First-principles data

Calculations on an O atom (in C3H9O3Si; bonded to 2 O) of the adsorbed product of the step O-SiMe3* + O3 → O-SiMe2(CH2-OOOH)* (earlier: SiMe3(NMe2) binds at O-H and loses NMe2 as HNMe2) on α-cristobalite SiO2(101) with 4.9 single silanols per nm² (coverage 0.61 per nm²) with HSE06 ΔSCF on r2SCAN+rVV10 geometries (remark: not checked against measurements; the product may have lower forms; less sure, as electrons probably drifted into a level that the hole pulls down) yield a core-level O 1s binding-energy shift (relative to O bonded to 2 O in gaseous O3) of -6.83 eV. Calculations on the complex formed by Hf on the In site and a Zn-on-Ga antisite in InGaZnO4 (space group P2/m) (ordered cations, ground-state configuration in each charge state) with DFT-HSE06 (remark: not checked against measurements) yield a P_min (q = 0), lowest principal value of the elastic dipole tensor Pij (P > 0 for expansion) of 1.1 eV, a middle principal value of the elastic dipole tensor Pij at q = 0 (positive = expands the crystal) of 2.1 eV and a largest eigenvalue of the defect force-dipole tensor at charge 0 (positive when the defect expands the lattice) of 2.9 eV.